crystal; system; method; result
polar orthorhombic (Pca21) Hf0.5Zr0.5O2 with Al on 6.25% of the cation sites, Ti on 3.12% of the cation sites and compensating vacancies on 1.56% of the O sites; stress-free, one quasi-random Zr15Hf14Al2TiO63 cell; r2SCAN; "⟨ε^S⟩, static relative permittivity 27.1; static dielectric constant along the long a axis at fixed strain 20.5; ε22(0), electronic plus ionic, at fixed strain 28.4; static dielectric constant along the polar c axis at fixed strain 32.5"
monoclinic P21/c Hf0.75Zr0.25O2 doped with 3.12% Ti on the cation sites; stress-free, one quasi-random Hf23Zr8TiO64 cell; LDA; "⟨ε^S⟩, static relative permittivity 18.5; lowest principal clamped static permittivity ε^S 14.9; intermediate principal clamped static permittivity ε^S 19.3; highest principal component of the static clamped-strain permittivity 21.4"